First-principles data

| compound | case | theory | remark | result |
|---|---|---|---|---|
| bare RuAl(110) | N atom (bonded to 2 C and Ti; N-C 1.45 Å, N-Ti 1.99 Å) of intact adsorbed Ti(NMe2)4, coverage 1.00 per nm² | RPBE ΔSCF on r²SCAN+rVV10 geometries | its lab check passed, but had no case like this; the hole is probably overscreened in this small cell; a charge-transfer final state, so the main line may lie higher | core-level N 1s binding energy (from the Fermi level, calibrated to one measured line) 397.67 eV |
| gaseous bis(tert-butylimido)bis(dimethylamido)tungsten (W(NtBu)2(NMe2)2) | N atom (bonded to C and W; one of 2 alike), isolated molecule | HSE06 ΔSCF on r²SCAN+rVV10 geometries | its lab check passed, but lacked some of these elements | core-level N 1s binding energy (from the vacuum level, calibrated to one measured line) 402.13 eV; core-level N 1s binding-energy shift (relative to N bonded to 3 H in gaseous NH3) -3.39 eV |
| bare Mo(110) | N atom (in NH2; bonded to 2 H, and to 2 Mo of the surface; one of 2 alike) of the adsorbed product of the step N2H4 → NH2* + NH2* (N2H4 dissociates at its N-N bond), coverage 0.89 per nm² | RPBE ΔSCF on r²SCAN+rVV10 geometries | the product may have lower forms | core-level N 1s binding energy (from the Fermi level, calibrated to one measured line) 398.08 eV |
| pristine tungsten (110) substrate | N atom (in C6H18HfN3; bonded to 2 C and Hf) of the adsorbed product of the step Hf(NMe2)4 → Hf(NMe2)3* + NMe2*, 0.88 nm⁻² coverage | PBEsol ΔSCF on r²SCAN+rVV10 geometries | its lab check passed, but had no case like this; the product may have lower forms; the hole is probably overscreened in this small cell; a charge-transfer final state, so the main line may lie higher | core-level N 1s binding energy (from the Fermi level, calibrated to one measured line) 398.27 eV |